Calculated properties

When In4Al2N3Sb3 (P3m1) is calculated with PBE (remark: doubtful: it includes the strain energy of another functional's geometry), the heat of formation is 0.19 eV/atom. When KSrHfBiO6 (P4/nmm) is calculated with LAK (remark: doubtful: it includes the strain energy of another functional's geometry), the heat of formation is -2.49 eV/atom. When Ge3N2O3 (Cmc21) is calculated with SCAN (remark: doubtful: it includes the strain energy of another functional's geometry), the heat of formation is -0.91 eV/atom. We ran PET-OMAD-S (machine-learned potential) on TaW3 (R-3m) and found that its heat of formation is 0.48 eV/atom.